First-principles data

Calculations on the (010) facet of Cu5PdZn6 (space group Cmmm, orthorhombic) (5.7 Å thick) with DFT (PBEsol) yield an E_vac − EF of 4.5 eV.
With DFT (PBEsol), we obtain for Al2GaN3Zr6 (space group C2/m, monoclinic) a longitudinal sound speed in the polycrystalline material of 6.504 km s⁻¹, a polycrystalline transverse sound velocity of 3.712 km s⁻¹ and a Debye temperature (elastic) of 487.6 K.
Calculations on the neutral O vacancy (V_O) (next to 1 Sn) in La6O12Sn (space group R-3, rhombohedral) (38-atom supercell) with HSE06 hybrid DFT yield a D(E) averaged from about 0.4 eV below to about 0.4 eV above EF of 0.716 states/eV per atom.
Calculations on Al4InRh5 (space group P4/mmm, tetragonal) with DFT-LDA yield a D(E) averaged from about 0.2 eV below to about 0.2 eV above EF of 0.282 states/eV per atom.
Calculations on an atomically thin sheet of I2Mg2Se (space group P-3m1, trigonal) (3 layers thick) with optB86b-vdW yield a cleavage energy Ecl of 0.3 J/m².
Calculations on a neutral Si vacancy (site 2 of 2) in Cu2Si (space group P-62m) (27-atom cell) with r2SCAN meta-GGA yield an average nearest-neighbor outward relaxation at the defect site of -0.123 Å and a displacement d_max of the most displaced host atom of 0.656 Å.
Calculations on the (110) facet of GaSc2Zn (space group Fm-3m, cubic) (9.3 Å thick) with DFT (PBEsol) yield a D(E) averaged from about 0.2 eV below to about 0.2 eV above EF of 0.914 states/eV per atom.
Calculations on the (110) facet of Al3CoNi3Pt (space group P4mm, tetragonal) (6.0 Å thick) with r2SCAN meta-GGA yield a γ_surf of 2.0 J/m².
With r2SCAN+rVV10, we obtain for Zn substituting for V in InVO4 (space group Cmcm) (1 in 6) a computed electronic gap between occupied and empty levels of 0.374 eV.
With HSE06 hybrid DFT, we obtain for the (001) facet of C5NbTa4 (space group I4/m, tetragonal) (4.4 Å thick) a computed energy gap of 0.0 eV.
Calculations on AsSe3Sn (space group R3m, rhombohedral) with N12 yield a D(E) averaged from about 0.2 eV below to about 0.2 eV above EF of 0.522 states/eV per atom.
With DFT (PBEsol), we obtain for a Zn-for-Ag substitution (Zn_Ag) in AgMo7 (space group C2/m, monoclinic) (substituted fraction x = 1/4) a substitution energy of -1.2 eV.
With r2SCAN meta-GGA, we obtain for the (11-20) surface of V2RhC (space group R3m) (4.3 Å film) a D(E) averaged from about 0.2 eV below to about 0.2 eV above EF of 0.962 states/eV per atom.
Calculations on a neutral Hf-on-Pt antisite in HfPtSi2 (space group Pmn21) (32-atom cell) with r2SCAN meta-GGA (remark: doubtful: a reported test of magnetic order or of stability may not show what is said of it) yield a displacement d_max of the most displaced host atom of 1.129 Å.
With vdW-DF-cx, we obtain for Re substituting for Lu in LuVO4 (space group C2/c) (1 in 4) (remark: doubtful: the moment doesn't fit the electron count, so bands are partly filled on this k-mesh) a net spin magnetisation per cell of 3.367 μB and a maximum spin magnetic moment on a single atom of 1.826 μB.
Calculations on rhombohedral indium monoselenide with HSE06+D3 yield a computed widest gap in the density of states around EF of 1.213 eV and a computed electronic gap between occupied and empty levels of 1.213 eV. When it is measured, the band gap is 1.25 eV (γ, single crystal, 298 K, PL peak energy, exfoliated multilayer flake about 20 nm thick, photoluminescence).
Calculations on Pt7In (space group Fm-3m) with r2SCAN meta-GGA yield an a of 7.956 Å.
With DFT-LDA, we obtain for the (110) facet of Al2IrRh (space group Fm-3m, cubic) (10.5 Å thick) a D(E) averaged from about 0.2 eV below to about 0.2 eV above EF of 0.407 states/eV per atom.
With DFT-LDA, we obtain for an atomically thin sheet of Hf2Pt2S3Se5 (space group Cm, monoclinic) (2 layers thick) (remark: doubtful) a CBM depth below vacuum of 5.2 eV.
Calculations on a (11-20) film of Mg4Pt2GaGe (about 11 Å thick (on the ordered crystal's own axes), with Ag for the outermost Mg) with DFT (PBEsol) yield an E_vac − EF of 4.7 eV.
Calculations on the (110) surface of L10 CoNi (space group P4/mmm) (8.6 Å film) with PBEsol+DMFT yield a maximum long-time d-shell magnetic moment in the paramagnetic phase of 1.685 μB and a largest equal-time local magnetic moment of any d shell of 1.895 μB.
Calculations on Sc2V2As3PO16 (space group Cm) with DFT (PBEsol) yield a formation enthalpy of -2.1 eV atom⁻¹.
Calculations on the (100) facet of Ni2SnU2 (space group P4/mbm, tetragonal) (10.0 Å thick) with DFT (PBEsol) yield a net spin moment of 0.4 μB/atom.
Calculations on a Sn-for-Ta substitution (Sn_Ta) (site 1 of 2) in CTaTi (space group R3m, rhombohedral) (substituted fraction x = 1/8) with r2SCAN+rVV10 yield a substitution energy of 2.7 eV.
With r2SCAN meta-GGA, we obtain for In substituting for Mg in Mg2MnO3 (space group C2/m) (1 in 8) an a of 5.273 Å, a b-axis length of 3.047 Å, a lattice constant c of 7.616 Å, a mean distance between the dopant and its 6 nearest neighbours of 2.184 Å and a relative change in mean atomic volume of 3.990 %.
With r2SCAN meta-GGA, we obtain for the (11-20) facet of Co3Ni2 (space group R-3m, rhombohedral) (7.3 Å thick) an E_vac − EF of 4.4 eV.
With HSE06 hybrid DFT, we obtain for the (100) facet of CuIrS2 (space group C2/m, monoclinic) (11.7 Å thick) a mean nearest-neighbour distance of 2.329 Å, a film thickness t from the outermost nuclear positions of 10.97 Å and a minimum interatomic distance of 2.204 Å.
Calculations on CaGePt (space group P31m, trigonal) with DFT (PBEsol) yield a D(E) averaged from about 0.4 eV below to about 0.4 eV above EF of 0.444 states/eV per atom.
Calculations on Cd3Zn3S2Te3Se (space group Pm) with DFT (PBEsol) yield a directionally averaged hole effective mass (harmonic mean) of 0.179 m_0 and a ΔH_mix relative to Cd3Zn3S2Se4 (Pm) and Cd3Zn3S2Te4 (Pm) of -1.943 meV/atom.
Calculations on Zr substituting for Ti (3-fold site) in Ti3ZnC2 (space group P63/mmc) (1 in 24) with HSE06 hybrid DFT yield a D(E) averaged from about 0.4 eV below to about 0.4 eV above EF of 0.309 states/eV per atom.
Calculations on a neutral Se interstitial (Se_i) in K2PbSe4Zr (space group P2/m, monoclinic) (32-atom cell, μi = μi(pure element)) with DFT (PBEsol) yield a ΔEf of 1.1 eV.
Calculations on an atomically thin sheet of F2O3Te2 (space group P-1, triclinic) (2 layers thick) with rVV10 yield a cleavage energy Ecl of 0.7 J/m².